According to harmonic transition-state theory on r²SCAN+rVV10//rev-vdW-DF2, HCN(a) → CH(a) + N(a) on the Ir(111) surface with a preadsorbed carbon density of 3.9 atoms/nm² (slab cell with a surface area of 1.03 nm²) (remark: the same calculation in rev-vdW-DF2 missed its lab check on clean surfaces' barriers; the barrier may be too high, as the path starts above the reactants' lowest state; the layer rearranges into a higher form than its reference, and a lower one may exist; the search may have missed a lower arrangement of the layer) has a log10 k_fwd (s⁻¹) at 200 °C of -3.6, a log10 k_fwd (s⁻¹) at 300 °C of -0.9, a log10 k_fwd (s⁻¹) at 400 °C of 0.9, a lg(k_rev/s⁻¹) at 300 °C, site-normalised, unit coverages of -2.6 and a log10 of the reactive sticking coefficient at 300 °C, neglecting site blocking by the layer of -6.7.
According to harmonic transition-state theory on r²SCAN+rVV10//rev-vdW-DF2, the reaction Al(CH3CH(CH2)CH3)(Cp)* → Al(CH3CH(CH2)CH3)* + (Cp)* on Al-terminated Al3Ti(110) (remark: the same calculation in rev-vdW-DF2 missed its lab check on barriers; the saddle has no imaginary mode on a rigid slab) has a log10 k_fwd (s⁻¹) at 200 °C of 9.8, a log10 k_fwd (s⁻¹) at 300 °C of 10.3, a log10 k_fwd (s⁻¹) at 400 °C of 10.6 and a lg(k_rev/s⁻¹) at 300 °C, site-normalised, unit coverages of 9.0.